PbGeI$_{4}$ [#12] by HSE06 hybrid DFT → calculated band gap 2.73 eV
Sc$_{4}$NIBr$_{4}$ [#12] by r2SCAN+rVV10 → calculated band gap with spin-orbit coupling 0.00 eV
K$_{2}$MgWO$_{2}$(PO$_{4}$)$_{2}$ [#92] by r2SCAN meta-GGA → electron mass (in the ab plane) 19 m_e, electron mass (along c) 12 m_e
Cs2Li2SiO4 [P-1] by r2SCAN meta-GGA → electron effective mass 0.55 m_e
CePdIn [P-62m] by r2SCAN meta-GGA → nearest neighbours (Pd–In) 2.80 Å, nearest neighbours (Ce–Pd) 3.09 Å
K$_{2}$LiBaBr$_{5}$ [#36] by r2SCAN+rVV10 → quadrupole coupling size (Ba) 28.1 MHz, highest NQR line (Ba) 14.2 MHz
Cu2Si [Cmmm] by r2SCAN meta-GGA → electrons per atom (filled shells, Cu 3d) 9.7, band centre from the Fermi level (filled shells, Cu 3d) -3.95 eV, electrons per atom (filled shells, Si 3p) 3.2, band centre from the Fermi level (filled shells, Si 3p) -4.94 eV
Tl3UCl6 [P2_1/c] by r2SCAN+U → site moments (U) 2.71 μB
Zr3Pd2Zn [P4/mmm] by r2SCAN meta-GGA → formation energy -0.49 eV/atom
Na6SnCl8 [Fm-3m] by r2SCAN+rVV10 → energy above hull 28 meV/atom, cohesive energy 3.32 eV/atom, density 2.54 g/cm³, formation energy with spin-orbit coupling -1.933 eV/atom
Mg$_{8}$Rh$_{2}$Pd [#12] by r2SCAN meta-GGA → width of hyperbolic range 0.00 eV, mean interband ε2 from 800 to 2500 nm 37
MgInMoO$_{4}$ [#74] by r2SCAN+U → bulk modulus 152 GPa